Calculated properties

Within DFT (PBEsol), monoclinic Au2InSn (space group #6) (Pm ordering, 0% unlike pairs) (remark: doubtful) is found to have a ΔE relative to the R3m configuration of 10.60 meV per atom.
Within DFT (PBEsol), monoclinic PbGe3Te4 (space group #8) is found to have a ΔE relative to the R3m configuration of -21.61 meV per atom.